At the r2SCAN level, an O atom (bonded to 1 Ga and 3 Zn; 3.88 Å from the defect) at interstitial H (charge -1; as a hydroxyl; nearest metals Zn at 2.5 Å, Zn at 2.5 Å, Zn at 2.5 Å, Zn at 2.8 Å and Ga at 3.2 Å) in amorphous indium gallium zinc oxide with an atomic ratio of In:Ga:Zn = 1:1:4 (remark: not checked against measurements; a learned potential made the glass; it may ionize in a larger cell; metals trap two of the electrons, and in HSE06 such forms are almost never as stable as charge +1; without the cell's charged background, about 0.2 eV higher per unit of positive charge; with the core hole its sign may differ) shows a ΔE_B(O 1s, initial state) with respect to the pristine-film O average of -0.38 eV and an initial-state chemical shift of the O 1s XPS binding energy from the same atom's defect-free value of 0.00 eV.
At the r2SCAN level, an O atom (bonded to 1 In and 2 Ga; to 1 In and 3 Ga without the defect; 1.88 Å from the defect) at an O vacancy (charge +2; the missing O was bonded to 1 In and 2 Ga; nearest metals Ga at 2.0 Å, Ga at 2.3 Å, In at 2.5 Å, Ga at 2.9 Å and Ga at 3.1 Å) in amorphous In-Ga-O with In:Ga = 1:2 (remark: not checked against measurements; a learned potential made the glass; without the cell's charged background, about 0.2 eV higher per unit of positive charge; with the core hole its sign may differ) shows a ΔE_B(O 1s, initial state) with respect to the pristine-film O average of 0.28 eV and an initial-state chemical shift of the O 1s XPS binding energy from the same atom's defect-free value of 0.19 eV.
At the r2SCAN level, an O atom (bonded to 3 In and 1 Zn; 3.53 Å from the defect) at interstitial H (charge -1; as a hydroxyl; nearest metals In at 2.3 Å, Zn at 2.4 Å, In at 2.5 Å, In at 2.7 Å and In at 2.9 Å) in amorphous indium gallium zinc oxide with an atomic ratio of In:Ga:Zn = 10:1:1 (remark: not checked against measurements; a learned potential made the glass; it may ionize in a larger cell; metals trap two of the electrons, and in HSE06 such forms are almost never as stable as charge +1; includes a lasting rearrangement of the glass; without the cell's charged background, about 0.2 eV higher per unit of positive charge; with the core hole its sign may differ) shows a ΔE_B(O 1s, initial state) with respect to the pristine-film O average of 0.22 eV and an initial-state chemical shift of the O 1s XPS binding energy from the same atom's defect-free value of -0.01 eV.
At the r2SCAN level, an O atom (bonded to 1 In, 1 Ga and 2 Zn; 3.09 Å from the defect) at an O vacancy holding one H (charge -1; as H on metal; the missing O was bonded to 1 In, 1 Ga and 2 Zn; nearest metals Ga at 1.7 Å, Zn at 1.9 Å, In at 2.1 Å, Zn at 2.2 Å and Zn at 3.4 Å) in amorphous InGaZnO4 (cooled at 270 K/ps) (remark: not checked against measurements; a learned potential made the glass; metals trap two of the electrons, and in HSE06 such forms are almost never as stable as charge +1; without the cell's charged background, about 0.2 eV higher per unit of positive charge; with the core hole its sign may differ) shows a ΔE_B(O 1s, initial state) with respect to the pristine-film O average of 0.05 eV and an initial-state chemical shift of the O 1s XPS binding energy from the same atom's defect-free value of 0.02 eV.
At the r2SCAN level, an O atom (bonded to 3 In and 1 Ga; 2.43 Å from the defect) at interstitial H (charge +1; as a hydroxyl; nearest metals In at 2.4 Å, Ga at 2.4 Å, Ga at 2.5 Å, In at 2.6 Å and In at 3.8 Å) in amorphous In-Ga-O with In:Ga = 1:1 (remark: not checked against measurements; a learned potential made the glass; without the cell's charged background, about 0.2 eV higher per unit of positive charge; with the core hole its sign may differ) shows a ΔE_B(O 1s, initial state) with respect to the pristine-film O average of -0.23 eV and an initial-state chemical shift of the O 1s XPS binding energy from the same atom's defect-free value of 0.01 eV.
According to r2SCAN, an O atom (bonded to 2 Ga and 1 Zn; 3.69 Å from the defect) at interstitial H (charge +1; as a hydroxyl; nearest metals Ga at 2.4 Å, Zn at 2.4 Å, Ga at 2.7 Å, Ga at 2.7 Å and Zn at 2.9 Å) in amorphous Ga-Zn-O with Ga:Zn = 1:1 (remark: not checked against measurements; a learned potential made the glass; includes a lasting rearrangement of the glass; without the cell's charged background, about 0.2 eV higher per unit of positive charge; with the core hole its sign may differ) has a ΔE_B(O 1s, initial state) with respect to the pristine-film O average of -0.12 eV and an initial-state chemical shift of the O 1s XPS binding energy from the same atom's defect-free value of 0.08 eV.
According to r2SCAN, an O atom (bonded to 4 In; 3.54 Å from the defect) at interstitial H (charge -1; as a hydroxyl; nearest metals In at 2.8 Å, In at 2.8 Å, In at 3.0 Å, In at 3.0 Å and In at 3.2 Å) in amorphous In-Ga-O with In:Ga = 2:1 (remark: not checked against measurements; a learned potential made the glass; metals trap two of the electrons, and in HSE06 such forms are almost never as stable as charge +1; includes a lasting rearrangement of the glass; without the cell's charged background, about 0.2 eV higher per unit of positive charge; with the core hole its sign may differ) has a ΔE_B(O 1s, initial state) with respect to the pristine-film O average of -0.01 eV and an initial-state chemical shift of the O 1s XPS binding energy from the same atom's defect-free value of 0.03 eV.
According to r2SCAN, an O atom (of a hydroxyl; neighbours Ga at 1.91 Å (which has 4 O), In at 2.25 Å (5 O), Zn at 2.45 Å (5 O); H at 0.982 Å; 0.98 Å from the defect) at interstitial H (charge +1; as a hydroxyl; nearest metals Ga at 2.5 Å, In at 2.7 Å, In at 2.9 Å, Zn at 3.1 Å and Ga at 3.1 Å) in amorphous indium gallium zinc oxide with an atomic ratio of In:Ga:Zn = 2:3:1 (remark: not checked against measurements; a learned potential made the glass; without the cell's charged background, about 0.2 eV higher per unit of positive charge; with the core hole its sign may differ) has a ΔE_B(O 1s, initial state) with respect to the pristine-film O average of 0.36 eV and an initial-state chemical shift of the O 1s XPS binding energy from the same atom's defect-free value of 0.97 eV.
At the r2SCAN level, an O atom (bonded to 3 In and 1 Zn; 3.18 Å from the defect) at an O vacancy (charge +2; the missing O was bonded to 1 In and 3 Zn; nearest metals Zn at 2.0 Å, Zn at 2.2 Å, Zn at 2.5 Å, In at 2.6 Å and In at 3.3 Å) in amorphous In-Zn-O with In:Zn = 1:5 (remark: not checked against measurements; a learned potential made the glass; without the cell's charged background, about 0.2 eV higher per unit of positive charge; with the core hole its sign may differ) shows a ΔE_B(O 1s, initial state) with respect to the pristine-film O average of 0.72 eV and an initial-state chemical shift of the O 1s XPS binding energy from the same atom's defect-free value of 0.21 eV.
At the r2SCAN level, an O atom (bonded to 2 In and 2 Zn; 3.73 Å from the defect) at interstitial H (charge -1; as H on metal; nearest metals Zn at 1.6 Å, Zn at 2.4 Å, Zn at 2.4 Å, Zn at 2.7 Å and Zn at 3.2 Å) in amorphous In-Zn oxide (In:Zn = 1:3) (remark: not checked against measurements; a learned potential made the glass; usually not the lowest form at this charge; includes a lasting rearrangement of the glass; without the cell's charged background, about 0.2 eV higher per unit of positive charge; with the core hole its sign may differ) shows a ΔE_B(O 1s, initial state) with respect to the pristine-film O average of 0.04 eV and an initial-state chemical shift of the O 1s XPS binding energy from the same atom's defect-free value of 0.03 eV.
At the r2SCAN level, an O atom (bonded to 2 Ga and 1 Zn; 3.46 Å from the defect) at an O vacancy with one H 3.8 Å away (charge -1; as H on metal; the missing O was bonded to 3 Ga; the metals nearest to the vacant site are Ga at 1.4 Å, In at 2.1 Å, Zn at 2.4 Å, Ga at 3.3 Å and Ga at 3.4 Å) in amorphous indium gallium zinc oxide with an atomic ratio of In:Ga:Zn = 1:3:2 (remark: not checked against measurements; a learned potential made the glass; metals trap two of the electrons, and in HSE06 such forms are almost never as stable as charge +1; without the cell's charged background, about 0.2 eV higher per unit of positive charge; with the core hole its sign may differ) shows a ΔE_B(O 1s, initial state) with respect to the pristine-film O average of -0.31 eV and an initial-state chemical shift of the O 1s XPS binding energy from the same atom's defect-free value of -0.06 eV.
According to r2SCAN, an O atom (bonded to 4 In; 3.42 Å from the defect) at an O vacancy (charge +2; the missing O was bonded to 2 In and 2 Zn; nearest metals Zn at 2.4 Å, In at 2.6 Å, Zn at 2.6 Å, In at 2.7 Å and In at 3.3 Å) in amorphous indium gallium zinc oxide with an atomic ratio of In:Ga:Zn = 5:1:3 (remark: not checked against measurements; a learned potential made the glass; includes a lasting rearrangement of the glass; without the cell's charged background, about 0.2 eV higher per unit of positive charge; with the core hole its sign may differ) has a ΔE_B(O 1s, initial state) with respect to the pristine-film O average of 0.10 eV and an initial-state chemical shift of the O 1s XPS binding energy from the same atom's defect-free value of -0.13 eV.
At the r2SCAN level, an O atom (bonded to 3 In and 1 Zn; 2.84 Å from the defect) at an O vacancy (charge 0; the missing O was bonded to 2 In and 1 Zn; nearest metals In at 1.5 Å, In at 1.9 Å, Zn at 2.1 Å, Zn at 3.6 Å and In at 3.6 Å) in amorphous In-Zn-O with In:Zn = 2:1 (remark: not checked against measurements; a learned potential made the glass; includes a lasting rearrangement of the glass; with the core hole its sign may differ) shows a ΔE_B(O 1s, initial state) with respect to the pristine-film O average of -0.16 eV and an initial-state chemical shift of the O 1s XPS binding energy from the same atom's defect-free value of -0.02 eV.
According to r2SCAN, an O atom (bonded to 3 Ga; 3.38 Å from the defect) at an O vacancy with one H 2.2 Å away (charge -1; as H on metal; the missing O was bonded to 2 Ga and 1 Zn; the metals nearest to the vacant site are Ga at 1.6 Å, Ga at 1.7 Å, Zn at 2.4 Å, Ga at 3.0 Å and Ga at 3.1 Å) in amorphous Ga-Zn-O with Ga:Zn = 5:1 (remark: not checked against measurements; a learned potential made the glass; metals trap two of the electrons; without the cell's charged background, about 0.2 eV higher per unit of positive charge; with the core hole its sign may differ) has a ΔE_B(O 1s, initial state) with respect to the pristine-film O average of 0.24 eV and an initial-state chemical shift of the O 1s XPS binding energy from the same atom's defect-free value of 0.03 eV.
According to r2SCAN, an O atom (bonded to 1 In and 2 Ga; 3.49 Å from the defect) (the lower in shift of 2 such) at interstitial H (charge -1; as a hydroxyl; nearest metals Ga at 2.3 Å, Ga at 2.5 Å, Ga at 2.5 Å, Ga at 2.9 Å and In at 3.3 Å) in amorphous indium gallium zinc oxide with an atomic ratio of In:Ga:Zn = 1:4:1 (remark: not checked against measurements; a learned potential made the glass; metals trap two of the electrons, and in HSE06 such forms are almost never as stable as charge +1; includes a lasting rearrangement of the glass; without the cell's charged background, about 0.2 eV higher per unit of positive charge; with the core hole its sign may differ) has a ΔE_B(O 1s, initial state) with respect to the pristine-film O average of -0.61 eV and an initial-state chemical shift of the O 1s XPS binding energy from the same atom's defect-free value of 0.09 eV.
At the r2SCAN level, an O atom (bonded to 1 Ga and 3 Zn; 2.41 Å from the defect) at an O vacancy with one H 2.3 Å away (charge -1; as H on metal; the missing O was bonded to 2 Ga and 1 Zn; the metals nearest to the vacant site are Zn at 1.2 Å, Ga at 1.7 Å, Ga at 2.5 Å, Ga at 3.0 Å and Ga at 3.1 Å) in amorphous Ga-Zn-O with Ga:Zn = 2:1 (remark: not checked against measurements; a learned potential made the glass; metals trap two of the electrons; without the cell's charged background, about 0.2 eV higher per unit of positive charge; with the core hole its sign may differ) shows a ΔE_B(O 1s, initial state) with respect to the pristine-film O average of 0.21 eV and an initial-state chemical shift of the O 1s XPS binding energy from the same atom's defect-free value of 0.07 eV.